Task: estimate the HSE06 hybrid DFT result for Al2WO6 (No. 136).
Answer: calculated least direct gap 3.05 eV and calculated band gap with spin-orbit coupling 3.05 eV

Task: estimate the r2SCAN meta-GGA result for LaBiHf2O7 (No. 9) (temperature: 300).
Answer: share of the heat-carrying phonons' scattering that is by four-phonon collisions at 300 K by the Boltzmann equation in r2SCAN 15.6 % and free path beyond which half of the heat is carried at 300 K by the Boltzmann equation in r2SCAN 10.1 nm

Q: What does HSE06 hybrid DFT give for AlSi4C4N (No. 160)?
A: The calculated least direct gap is 4.76 eV.

Task: estimate the r2SCAN+rVV10 result for Ti2SeS3 (No. 164).
Answer: magnetic moment 0.00 μB/atom

Q: What does r2SCAN meta-GGA give for Mg3N2 (No. 206)?
A: The bulk modulus is 119 GPa.

Task: estimate the r2SCAN meta-GGA result for Ra3Ba4AcCoHf7O24 (No. 143).
Answer: density 8.85 g/cm³, energy above competing phases 36 meV/atom and cohesive energy 6.78 eV/atom

Q: What does r2SCAN meta-GGA give for α-Ta5Si3(112) surface (No. 140)?
A: The surface energy is 2.42 J/m2.

Task: estimate the r2SCAN meta-GGA result for AlGe2Si2As(11-22) surface (No. 156) (remark: may be polar).
Answer: surface energy 1.23 J/m2

Q: What does r2SCAN meta-GGA give for CaAl9Bi2Sb7Te (No. 160)?
A: The density is 4.59 g/cm³.

Q: What does rev-vdW-DF2 give for Ta2Te3 (No. 12)?
A: The formation energy is -0.33 eV/atom.

Task: estimate the r2SCAN meta-GGA result for ZnTi4N5 (No. 87).
Answer: logarithmic mean energy of the phonons that couple 31.7 meV, London penetration depth without defects in r2SCAN 51 nm, coherence length without defects in r2SCAN 92 nm, spread of the superconducting gap over the Fermi surface in r2SCAN 80 % and product of λ and the phonons' mean square energy in r2SCAN 979 meV²

Task: estimate the r2SCAN meta-GGA result for cubic Th3P4-type Ti3N4 (temperature: 300, carriers: electrons, doping: 19).
Answer: ratio of the best axis's peak power factor with electrons at 300 K by AMSET to the worst axis's at that doping 1.0, peak figure of merit with electrons at 300 K for an assumed lattice 0.64, electrons' deformation potential 1.8 eV, electronic permittivity, as AMSET was given it 17.2 and static permittivity, as AMSET was given it 77.3

Q: What does r2SCAN+rVV10 give for TaNi2TeSe (No. 62)?
A: The bulk modulus is 56 GPa.

Task: estimate the r2SCAN meta-GGA result for the (312) surface of TaNb6Al (Pm-3).
Answer: work function 3.87 eV

Task: estimate the r2SCAN meta-GGA result for SiC(11-20) surface (No. 156).
Answer: surface energy 3.11 J/m2
In experiments on SiC (hexagonal, P63mc), the mean surface energy is 3 J/m².

Task: estimate the TASK result for InWO4 (No. 62).
Answer: calculated excess of the least direct gap over the band gap in TASK 0.03 eV

Q: What does DFT (PBEsol) give for Sc2AlSi2 (No. 127)?
A: The bulk modulus is 108 GPa.

Q: What does r2SCAN+rVV10 give for MgHgSn2P4 (No. 121)?
A: The shear modulus is 30 GPa and the Young's modulus is 79 GPa.

Task: estimate the r2SCAN meta-GGA result for MgHfZr (No. 107).
Answer: spin polarisation of the current, negative for the minority spin 0.00 %, lowest plasma frequency of any direction 2.33 eV, highest plasma frequency of any direction 3.46 eV, resistivity times mean free path 22.2 10⁻¹⁶ Ω m², resistivity times mean free path, along the best axis 17.9 10⁻¹⁶ Ω m² and resistivity times mean free path, along the worst axis 42.8 10⁻¹⁶ Ω m²

Task: estimate the vdW-DF-cx result for CuGa2Al2 (I4/mmm).
Answer: density 5.54 g/cm³, energy above competing phases 102 meV/atom and states at Fermi level 0.33 per eV per atom

Task: estimate the Boltzmann equation in r2SCAN result for V2CrMnSi (No. 8) (remark: without scattering by electrons or spins; metallic, and in good metals electrons carry most of the heat; the lattice part leaves out scattering by electrons, so may be too high).
Answer: ratio of the best direction's lattice thermal conductivity to the worst's at 300 K by the Boltzmann equation in r2SCAN 1.27, lattice thermal conductivity in its worst direction at 300 K by the Boltzmann equation in r2SCAN 27.38 W/(m K) and mean lattice thermal conductivity in r2SCAN at 300 K 31.6 W/(m K)

Q: What does r2SCAN+rVV10 give for Zn2TiSnN4 (No. 31)?
A: The formation energy is -0.61 eV/atom.

Q: What does HSE06 hybrid DFT give for Pb2FeOsO6 (Imma)?
A: The density is 9.20 g/cm³ and the energy above competing phases is 119 meV/atom.

Q: What does r2SCAN meta-GGA give for SrHo2PtO5 (P4/mbm) (remark: 4f moments left out)?
A: The magnetic moment is 0.00 μB/atom.

Task: estimate the r2SCAN meta-GGA result for ZnGaPS (P3m1).
Answer: formation energy -0.73 eV/atom

Q: What does r2SCAN meta-GGA give for BiScTe2 (No. 166)?
A: The formation energy is -0.62 eV/atom.

Q: What does r2SCAN meta-GGA give for YScTe2Se2 (No. 15)?
A: The density is 5.40 g/cm³ and the cohesive energy is 4.49 eV/atom.

Q: What does r2SCAN+U give for Ra2U3O11 (Cm)?
A: The magnetic moment is 0.00 μB/atom.

Task: estimate the r2SCAN meta-GGA result for Sn2SbTe (R-3m).
Answer: formation energy -0.09 eV/atom

Q: What does r2SCANh give for π-SnS (No. 198) (spin-restricted)?
A: The formation energy is -0.46 eV/atom.
When SnS (Pnma) is measured, the formation enthalpy is -100 kJ/mol, or -0.518 eV/atom (298 K).

Q: What does r2SCAN meta-GGA give for the (10-11) surface of AlB2-type YB2 (P6/mmm)?
A: The work function is 3.20 eV.

Task: estimate the DFT (PBEsol) result for Ni3Sn-type Ti3In.
Answer: density 6.15 g/cm³ and states at Fermi level 0.76 per eV per atom